Simulation summary

crystal	space group	system	theory	result
Pd7InBi2Te2	I4/mmm	neutral In_Te, 24-atom cell	r2SCAN	average outward displacement of the defect's nearest neighbors -0.016 Å; maximum host-atom displacement Δr_max 0.101 Å
TlIO4 (thallium periodate)	I4_1/a	(100) surface, 8.8 Å film	PBEsol	E_vac − E_VBM 6.93 eV